Simulation summary

Stillinger-Weber (force field) predicts that Hg₂Cd₃SSe₄ (R3m) (remark: without LO-TO splitting) has a highest-frequency Γ mode without LO–TO splitting of 357 cm-1.
PBEsol+D3(BJ) gives KBC (P6̄m2) (remark: doubtful: the smearing may have much effect on the result; without LO-TO splitting) a highest-frequency Γ mode without LO–TO splitting of 936 cm-1.